First-principles data

According to TM, ThIn₂PbTe₄ in P2/m has a calculated largest E_g near the Fermi energy of 0.482 eV and a calculated HOMO-LUMO energy gap ΔE_HL of 0.482 eV.